Calculated properties

| Crystal | Space group | Theory | Remark | ω_max(Γ) [cm⁻¹] |
|---|---|---|---|---|
| InAl4P3As2 | #44 | DFT (PBEsol) | without LO-TO splitting | 438 |